Simulation summary

- an O vacancy in a stack of monoclinic HfO2(010) between TiN(001) electrodes, 9.9 Å from the electrode's outer plane at interface 2, in the monoclinic HfO2, at a site bonded to 3 Hf, 9.4×10¹³ per cm²: LAK (remark: one site in one model) formal charge state of the defect at the electrode's E_F 0.00 e, ΔN_Bader of the electrode due to the defect (positive for electrons gained) -0.01
- TiN(001)/a-Al2O3/TiN(001) stack with 5.2 excess O nm⁻² and an interstitial H, 8.4 Å from the electrode's outer plane at interface 1, in the amorphous Al2O3, 8.6×10¹³ per cm²: LAK (remark: one site in one model) formal charge state of the defect at the electrode's E_F 1 e, ΔN_Bader of the electrode due to the defect (positive for electrons gained) 0.38, Bader partial charge of H 0.62 e
- an O vacancy in a stack of amorphous SiO2 between Ru(0001) electrodes with 1.1 more O per nm², 6.4 Å from the electrode's outer plane at interface 2, in the amorphous SiO2, at a site bonded to 2 Si, 10.5×10¹³ per cm²: LAK (remark: one site in one model) formal charge state of the defect at the electrode's E_F 0.00 e, ΔN_Bader of the electrode due to the defect (positive for electrons gained) 0.00
- O vacancy in a TaC(001)/monoclinic HfO2(001)/TaC(001) stack, 9.0 Å from the electrode's outer plane at interface 1, in the monoclinic HfO2, at a site bonded to 3 Hf, 7.5×10¹³ per cm²: LAK (remark: one site in one model) formal charge state of the defect at the electrode's E_F 0.00 e, ΔN_Bader of the electrode due to the defect (positive for electrons gained) -0.01
- an O vacancy in a stack of amorphous SiO2 between Mo(110) electrodes with 1.8 more O per nm², 5.6 Å from the electrode's outer plane at interface 1, in the amorphous SiO2, at a site bonded to 2 Si, 8.9×10¹³ per cm²: DFT-r2SCAN (remark: one site in one model) formal charge state of the defect at the electrode's E_F 0.00 e, ΔN_Bader of the electrode due to the defect (positive for electrons gained) -0.10, shortest distance across the vacancy, Si-Si 2.44 Å
- O vacancy in an orthorhombic-phase Hf0.5Zr0.5O2 stack with TiN(111) top and bottom electrodes and an additional 5.6 O atoms/nm², 6.7 Å from the electrode's outer plane at interface 2, in the orthorhombic Hf0.5Zr0.5O2, at a site bonded to 2 Hf + 2 Zr, 6.3×10¹³ per cm²: LAK (remark: one site in one model; the oxide holds a little charge at the Fermi level) formal charge state of the defect at the electrode's E_F 0.00 e
- oxygen vacancy in an O-excess (5.6 nm⁻²) stack of monoclinic HfO2(010) between W(110) electrodes, 6.5 Å from the electrode's outer plane at interface 1, in the monoclinic HfO2, at a site bonded to 3 Hf, 9.4×10¹³ per cm²: DFT-HSE06 (remark: one site in one model; another charge is nearly as low) formal charge state of the defect at the electrode's E_F 0.00 e, ΔN_Bader of the electrode due to the defect (positive for electrons gained) 0.01, shortest distance across the vacancy, Hf-Hf 3.25 Å
- La incorporated in place of Hf in a stack of (010)-oriented monoclinic HfO2 between (110)-oriented molybdenum electrodes with 5.6 additional O per nm², 8.0 Å from the electrode's outer plane at interface 1, in the monoclinic HfO2, at a site bonded to 7 O, 9.4×10¹³ per cm²: DFT-r2SCAN (remark: one site in one model) formal charge state of the defect at the electrode's E_F -1 e, ΔN_Bader of the electrode due to the defect (positive for electrons gained) -0.39, Bader partial charge of La 2.14 e, d(La–O), shortest bond of the La atom 2.24 Å
- H_i defect in an MIM stack, Pt(111)/a-ZrO2/Pt(111), 7.8 Å from the electrode's outer plane at interface 2, in the amorphous ZrO2, 9.9×10¹³ per cm²: DFT-r2SCAN (remark: one site in one model) formal charge state of the defect at the electrode's E_F 1 e, ΔN_Bader of the electrode due to the defect (positive for electrons gained) 0.40, Bader partial charge of H 0.61 e, d(H–O), shortest bond of the H atom 0.970 Å
- oxygen vacancy in TiN(001)/m-ZrO2(010)/TiN(001) stack with oxygen content raised by 5.5 atoms per nm², 6.7 Å from the electrode's outer plane at interface 1, in the monoclinic ZrO2, at a site bonded to 3 Zr, 9.2×10¹³ per cm²: DFT-HSE06 (remark: one site in one model) formal charge state of the defect at the electrode's E_F 2 e, ΔN_Bader of the electrode due to the defect (positive for electrons gained) 0.76, shortest distance across the vacancy, Zr-Zr 3.60 Å
- O vacancy in a Ti3AlC(001)/monoclinic HfO2(001)/Ti3AlC(001) stack, 8.7 Å from the electrode's outer plane at interface 1, in the monoclinic HfO2, at a site bonded to 3 Hf, 7.5×10¹³ per cm²: LAK (remark: one site in one model) formal charge state of the defect at the electrode's E_F 0.00 e, ΔN_Bader of the electrode due to the defect (positive for electrons gained) 0.01
- oxygen vacancy in an Pt(111)/m-HfO2(010)/Pt(111) electrode stack, 6.3 Å from the electrode's outer plane at interface 2, in the monoclinic HfO2, at a site bonded to 3 Hf, 9.4×10¹³ per cm²: DFT-HSE06 (remark: one site in one model; includes a false magnetism of the electrode) formal charge state of the defect at the electrode's E_F 2 e, ΔN_Bader of the electrode due to the defect (positive for electrons gained) 0.89, shortest distance across the vacancy, Hf-Hf 3.71 Å
- O vacancy in a stack of amorphous HfO2 and amorphous SiO2 between TiN(001) electrodes with 1.7 more O per nm², 9.1 Å from the electrode's outer plane at interface 1 (with the amorphous HfO2) and 3.2 Å from the boundary between the oxides, in the amorphous HfO2, at a site bonded to 4 Hf, 8.6×10¹³ per cm²: DFT-HSE06 (remark: one site in one model) formal charge state of the defect at the electrode's E_F 0.00 e, ΔN_Bader of the electrode due to the defect (positive for electrons gained) 0.04, shortest distance across the vacancy, Hf-Hf 3.06 Å
- V_O in Mo(110)/a-Al2O3/Mo(110), 7.4 Å from the electrode's outer plane at interface 1, in the amorphous Al2O3, at a site bonded to 3 Al, 8.9×10¹³ per cm²: DFT-HSE06 (remark: one site in one model) formal charge state of the defect at the electrode's E_F 2 e, ΔN_Bader of the electrode due to the defect (positive for electrons gained) 0.68, shortest distance across the vacancy, Al-Al 3.09 Å
- H_i defect in an MIM stack, Pt(111)/a-SiO2/Pt(111), 10.4 Å from the electrode's outer plane at interface 1, in the amorphous SiO2, 9.9×10¹³ per cm²: LAK (remark: one site in one model; includes a false magnetism of the electrode) formal charge state of the defect at the electrode's E_F 1 e, ΔN_Bader of the electrode due to the defect (positive for electrons gained) 0.59, Bader partial charge of H 0.66 e
- La on Al's site in a stack of amorphous Al2O3 between TaN(001) electrodes with 4.8 more O per nm², 8.6 Å from the electrode's outer plane at interface 2, in the amorphous Al2O3, at a site bonded to 4 O, 8.0×10¹³ per cm²: DFT-HSE06 (remark: one site in one model; the defect moves or rebonds away from this site) formal charge state of the defect at the electrode's E_F 0.00 e, ΔN_Bader of the electrode due to the defect (positive for electrons gained) 0.02, d(La–O), shortest bond of the La atom 2.21 Å, Bader partial charge of La 2.18 e
- O vacancy in a TaN(001)/monoclinic HfO2(001)/TaN(001) stack, 4.6 Å from the electrode's outer plane at interface 2, in the monoclinic HfO2, at a site bonded to 3 Hf, 7.5×10¹³ per cm²: DFT-HSE06 (remark: one site in one model) formal charge state of the defect at the electrode's E_F 0.00 e, shortest distance across the vacancy, Hf-Hf 3.55 Å
- substitutional nitrogen defect (N_O) in a junction of orthorhombic Hf0.5Zr0.5O2 between two W(001) slabs, 9.0 Å from the electrode's outer plane at interface 2, in the orthorhombic Hf0.5Zr0.5O2, at a site bonded to 1 Hf + 2 Zr, 7.5×10¹³ per cm²: LAK (remark: one site in one model) formal charge state of the defect at the electrode's E_F -1 e, ΔN_Bader of the electrode due to the defect (positive for electrons gained) -0.22, Bader partial charge of N -1.70 e
- an O vacancy in a stack of amorphous SiO2 between W(110) electrodes with 1.8 more O per nm², 9.8 Å from the electrode's outer plane at interface 2, in the amorphous SiO2, at a site bonded to 2 Si, 8.8×10¹³ per cm²: DFT-r2SCAN (remark: one site in one model) formal charge state of the defect at the electrode's E_F 0.00 e, ΔN_Bader of the electrode due to the defect (positive for electrons gained) 0.01, shortest distance across the vacancy, Si-Si 2.35 Å